Computed values

Q: What does r2SCAN on HSE06 geometries give for a N–B defect pair (N_i–B_Al) in AlN (charge +1, spin 1, about Cs symmetry, nucleus: Al with 4 N at 1.87 to 1.90 Å, 4.2 Å from the atom with the most spin, mean of 2 alike) (remark: the ground state is unsure; the isotropic part lacks core polarization)?
A: The isotropic ²⁷Al HFCC is 8.00 MHz and the ²⁷Al dipolar hyperfine coupling b (A∥ = a_iso + 2b) is 0.97 MHz.

Task: estimate the HSE06 hybrid DFT result for Ni on Al's site in α-Al2O3 (R-3c) (charge -2, spin 1/2, about C1 symmetry, nucleus: Al with 6 O at 1.81 to 2.07 Å, 2.76 Å from the atom with the most spin) (remark: the isotropic part lacks core polarization).
Answer: isotropic ²⁷Al HFCC -1.75 MHz and ²⁷Al dipolar hyperfine coupling b (A∥ = a_iso + 2b) 0.94 MHz

Task: estimate the HSE06 hybrid DFT result for Al on Y's site in cubic Y2O3 (Ia-3) (charge -1, spin 1/2, on the Y site with 6 O at a mean 2.28 Å, about C1 symmetry, nucleus: Al with 4 O at 1.85 to 1.89 Å, part of the defect, 3.64 Å from the atom with the most spin) (remark: the isotropic part lacks core polarization).
Answer: isotropic ²⁷Al HFCC 19.0 MHz and ²⁷Al dipolar hyperfine coupling b (A∥ = a_iso + 2b) 0.52 MHz